We ran DFT (PBEsol) on orthorhombic MnPd11 (space group Immm, #71) (ferromagnetic (110) planes stacked antiferromagnetically) and found that its density of states within about 0.4 eV of the Fermi energy is 1.447 states/eV per atom, its max. atomic spin moment m_s is 3.859 μB and its total energy relative to the ferromagnetically initialized calculation is -29.02 meV per Mn atom.